First-principles data

BaNiSc2S4 (Cmcm)
functional: r²SCAN
shortest Ni–S bond length: 2.24 Å
shortest Sc–S bond length: 2.52 Å
shortest Ba–S bond length: 3.00 Å

Y3CoIn (P-1)
functional: r²SCAN
nearest-neighbour spacing d(Co–Co): 2.28 Å
shortest Y–Co bond length: 2.73 Å
nearest-neighbour spacing d(In–In): 2.95 Å